{"compound": "B4MgRh", "space_group": "Cmmm, no. 65", "method": "PBEsol", "mean linear thermal expansion coefficient at room temperature (full QHA, PBEsol) [ppm/°C]": 7.6, "PBEsol percentage of the other modes' thermal expansion cancelled at room temperature by phonons that stiffen on expansion [%]": 0.0}
{"compound": "LuNbC2", "space_group": "R-3m", "method": "PBEsol", "mean linear thermal expansion coefficient at room temperature (full QHA, PBEsol) [ppm/°C]": 7.2, "PBEsol percentage of the other modes' thermal expansion cancelled at room temperature by phonons that stiffen on expansion [%]": 0.0}
{"compound": "AlSb3Zr5", "space_group": "P6_3/mcm, no. 193", "method": "PBEsol", "mean linear thermal expansion coefficient at room temperature (full QHA, PBEsol) [ppm/°C]": 9.4, "PBEsol percentage of the other modes' thermal expansion cancelled at room temperature by phonons that stiffen on expansion [%]": 0.0}
{"compound": "CrP2", "space_group": "Cmc2_1, no. 36", "method": "PBEsol", "mean linear thermal expansion coefficient at room temperature (full QHA, PBEsol) [ppm/°C]": 6.9, "PBEsol percentage of the other modes' thermal expansion cancelled at room temperature by phonons that stiffen on expansion [%]": 0.0}